First-principles data

In₂GaSe₂S (space group P3m1), under 0.5 GPa pressure; r2SCAN+D3(BJ); electron effective mass 0.14 m_e